Na2Ba4Ca3MgB6N12 in C2/m by DFT-r2SCAN → ρ_calc 3.85 g/cm³, decomposition energy ΔE_d (compound minus competing phases) 34 meV atom⁻¹, E_coh 5.20 eV/atom
Zr4Fe6RuAl in P-3m1 by DFT-r2SCAN → ρ_calc 7.47 g/cm³, decomposition energy ΔE_d (compound minus competing phases) 50 meV atom⁻¹, E_coh 5.34 eV/atom, N(E_F) 0.54 per eV per atom